Simulation summary

We ran r2SCAN on Cu2Al9 (P2_1/c) (strained +4.5% in shear between [010] and [100]) and found that its calculated band gap is 0.00 eV. We ran GLLB-SC on GeClBr (C2/m) (at p = 2 GPa) (remark: doubtful) and found that its hole mass (harmonic mean over directions) is 1.519 m_e. When Zn2WMoN4 (P-6m2) is calculated with AM05 (remark: doubtful: the gap is so narrow that the bands may be inverted), the hole mass (harmonic mean over directions) is 0.734 m_e. When Ru2Pd3Pt3 (C222) is calculated with HISS, the calculated band gap is 0.00 eV. We ran PBEsol on CoPd3 (Pmmn) and found that its density is 11.39 g/cm³, its mean distance to the nearest neighbour is 2.658 Å, its lattice constant a is 4.386 Å, its lattice constant b is 5.379 Å, its lattice constant c is 4.673 Å and its mean distance from the Pd site to its 12 nearest neighbours is 2.693 Å. We ran PBEsol on Ag2HgSiSeTe3 (Cm) and found that its volume is 29.1 Å³ per atom. We ran PBEsol on WAs2 (C2/m) (biaxial ε∥ = +2.4%, (100) plane) and found that its reflectance at 589 nm is 48.86 %, its refractive index at 589 nm is 4.430, its extinction coefficient at 589 nm is 2.273, its refractive index at 193 nm is 1.715 and its extinction coefficient at 193 nm is 3.053. We ran r2SCAN on Fe4Pt3Pd (C2/m) and found that its volume is 13.9 Å³ per atom. When Mn6CO2 (P-31m) (at 10 GPa) is calculated with PBEsol, the density of states within about 0.2 eV of the Fermi level is 0.975 states/eV per atom, the spin polarisation near the Fermi level is 21.87 %, the shear modulus (Hill average) is 81.24 GPa, the Young's modulus (Hill average) is 215.0 GPa, the elastic constant C11 is 286.6 GPa and the elastic constant C12 is 145.0 GPa. We ran RPA@r2SCAN on BiInF6 (R-3) and found that its energy of formation is -2.52 eV per atom. When ZrV2Se4Te2 (P3m1) is calculated with r2SCAN+rVV10, the calculated band gap is 0.00 eV. When Sr3Al3Si2SbO14 (P321) (+1.5% biaxial strain in (0001), no Poisson relaxation) is calculated with rSCAN, the calculated band gap is 4.65 eV. We ran r2SCAN+rVV10 on RbCuF6 (R-3) and found that its calculated band gap is 1.10 eV. When MgPbSnS3 (P3m1) is calculated with evGW0@r2SCAN, the calculated smallest direct gap is 1.014 eV. We ran PBEsol on ZrAl3-type Pd3In (I4/mmm) (+1.5% uniaxial strain along [001]) and found that its volume is 15.7 Å³ per atom. We ran r2SCAN on Rh3NiGa2 (P-3m1) (-2% [1-100] uniaxial strain) and found that its mean transverse strain is 0.724 %.